Computed values

1. Si(100)-(2×1):F with one F per dimer Si atom, one impact of a neutral 25 eV H atom, incident along the normal, on a line that passes 1.31 Å from Si 2.5 Å below the top and 0.63 Å from Si 3.9 Å below the top, slab at 0 K, at the moment of the greatest force on the projectile: RPBE on r²SCAN geometries (remark: not checked against measurements; one trajectory, not a mean) potential energy relative to the slab at rest and the projectile at infinity 18.64 eV